With r2SCAN+rVV10, for its lowest face, we obtain for Sn2CuZr6 (space group P-62m) an E_surf of 1.85 J m-2 and a work function of 4.10 eV.